Simulation summary

Compound, Symmetry, Functional, Remark, V/N [Å3/atom]
Mn2FeB2, P4/mbm, DFT (r2SCAN), doubtful, 8.9